{"formula": "Cs2AgBiBr6", "sg": "P4/mmm", "case": "+1.5% uniaxial strain along [100]", "xc": "DFT-PBEsol", "cell volume per atom [Å^3/atom]": 36.3}